{"compound": "LaRh₆Si₄", "space_group": "P6̄m2, hexagonal", "method": "r2SCAN meta-GGA", "nearest neighbours (Rh–Si) [Å]": 2.42, "nearest neighbours (La–Rh) [Å]": 3.10}
{"compound": "BiInF6", "space_group": "R-3", "method": "r2SCAN meta-GGA", "nearest neighbours (In–F) [Å]": 2.08, "nearest neighbours (Bi–F) [Å]": 2.27}
{"compound": "Nb₁₈P₃O₅₀", "space_group": "P1, triclinic", "method": "r2SCAN meta-GGA", "nearest neighbours (P–O) [Å]": 1.52, "nearest neighbours (Nb–O) [Å]": 1.78}
{"compound": "Ca₂TiPt₃Ge₄", "space_group": "P4̄m2, tetragonal", "method": "r2SCAN meta-GGA", "nearest neighbours (Pt–Ge) [Å]": 2.51, "nearest neighbours (Ti–Ge) [Å]": 2.59, "nearest neighbours (Ca–Ge) [Å]": 3.18}
{"compound": "Sc₃Co₄P₄", "space_group": "Immm, orthorhombic", "method": "r2SCAN meta-GGA", "nearest neighbours (Co–P) [Å]": 2.24, "nearest neighbours (Sc–P) [Å]": 2.63}
{"compound": "Cs₅(AsO₄)F₂", "space_group": "Amm2, orthorhombic", "method": "r²SCAN+rVV10", "nearest neighbours (As–O) [Å]": 1.70, "nearest neighbours (Cs–F) [Å]": 2.89, "nearest neighbours (Cs–O) [Å]": 2.92}
{"compound": "Cs2CeSnSe4", "space_group": "P2/m", "method": "r²SCAN+rVV10", "nearest neighbours (Ce–Se) [Å]": 2.84, "nearest neighbours (Sn–Se) [Å]": 2.99, "nearest neighbours (Cs–Se) [Å]": 3.54}
{"compound": "Sr8Bi5Se", "space_group": "I-4", "method": "r²SCAN+rVV10", "nearest neighbours (Sr–Se) [Å]": 3.22, "nearest neighbours (Sr–Bi) [Å]": 3.33}
{"compound": "Cs₂FeCl₅", "space_group": "P2₁/c, monoclinic", "method": "r²SCAN+U+rVV10", "nearest neighbours (Fe–Cl) [Å]": 2.19, "nearest neighbours (Cs–Cl) [Å]": 3.28}
{"compound": "Rb₅PdAs₂", "space_group": "P6₃/mmc, hexagonal", "method": "r²SCAN+rVV10", "nearest neighbours (Pd–As) [Å]": 2.43, "nearest neighbours (Rb–Pd) [Å]": 3.40, "nearest neighbours (Rb–As) [Å]": 3.44}
{"compound": "LaCu₃Pd₄O₁₂", "space_group": "Im3̄, cubic", "method": "r2SCAN meta-GGA", "nearest neighbours (Cu–O) [Å]": 1.92, "nearest neighbours (Pd–O) [Å]": 2.03, "nearest neighbours (La–O) [Å]": 2.65}
{"compound": "Ag3MnSe4", "space_group": "I-42m", "method": "r²SCAN+rVV10", "nearest neighbours (Mn–Se) [Å]": 2.34, "nearest neighbours (Ag–Se) [Å]": 2.59}
{"compound": "Sr₂Pt₃AgBi₄", "space_group": "P4̄m2, tetragonal", "method": "r²SCAN+rVV10", "nearest neighbours (Pt–Bi) [Å]": 2.69, "nearest neighbours (Ag–Bi) [Å]": 2.83, "nearest neighbours (Sr–Pt) [Å]": 3.59}
{"compound": "RbNaTe5", "space_group": "Cm", "method": "r²SCAN+rVV10", "nearest neighbours (Te–Te) [Å]": 2.79, "nearest neighbours (Na–Te) [Å]": 3.34, "nearest neighbours (Rb–Te) [Å]": 3.58}
{"compound": "CmAsO₄", "space_group": "I4₁/a, tetragonal", "method": "r2SCAN meta-GGA", "nearest neighbours (As–O) [Å]": 1.70, "nearest neighbours (Cm–O) [Å]": 2.43}
{"compound": "Ta3CoAl2N", "space_group": "Fd-3m", "method": "r2SCAN meta-GGA", "nearest neighbours (Ta–N) [Å]": 2.16, "nearest neighbours (Co–Al) [Å]": 2.48}
{"compound": "TlAg(CO₃)₂", "space_group": "R3̄, rhombohedral", "method": "r2SCAN meta-GGA", "nearest neighbours (C–O) [Å]": 1.29, "nearest neighbours (Tl–O) [Å]": 2.27, "nearest neighbours (Ag–O) [Å]": 2.45}
{"compound": "Ca₃Zn₂Ge₄", "space_group": "C2/m, monoclinic", "method": "r2SCAN meta-GGA", "nearest neighbours (Zn–Ge) [Å]": 2.52, "nearest neighbours (Ca–Ge) [Å]": 2.96}
{"compound": "VRh2Zn", "space_group": "Pmmm", "method": "r2SCAN meta-GGA", "nearest neighbours (V–Rh) [Å]": 2.57, "nearest neighbours (Rh–Zn) [Å]": 2.61}
{"compound": "Ba₆PdPtAu", "space_group": "P3̄1c, trigonal", "method": "r2SCAN meta-GGA", "nearest neighbours (Ba–Pt) [Å]": 3.15, "nearest neighbours (Ba–Pd) [Å]": 3.18, "nearest neighbours (Ba–Au) [Å]": 3.35}
{"compound": "C₈H₆ClN₂S₂", "space_group": "P2₁, monoclinic", "method": "r²SCAN+rVV10", "nearest neighbours (C–H) [Å]": 1.08, "nearest neighbours (C–N) [Å]": 1.33, "nearest neighbours (C–C) [Å]": 1.38, "nearest neighbours (N–S) [Å]": 1.61, "nearest neighbours (C–Cl) [Å]": 1.73}
{"compound": "Ta8NbW2", "space_group": "C2/m", "method": "r2SCAN meta-GGA", "nearest neighbours (Ta–W) [Å]": 2.75, "nearest neighbours (Ta–Nb) [Å]": 2.78}
{"compound": "Ba₂LaRhO₆", "space_group": "Fm3̄m, cubic", "method": "r2SCAN meta-GGA", "nearest neighbours (Rh–O) [Å]": 1.95, "nearest neighbours (La–O) [Å]": 2.33, "nearest neighbours (Ba–O) [Å]": 3.03}
{"compound": "Ti₂Pd₆Pt", "space_group": "C2/m, monoclinic", "method": "r2SCAN meta-GGA", "nearest neighbours (Pd–Pd) [Å]": 2.73, "nearest neighbours (Ti–Pd) [Å]": 2.73, "nearest neighbours (Pd–Pt) [Å]": 2.74, "nearest neighbours (Ti–Pt) [Å]": 2.74}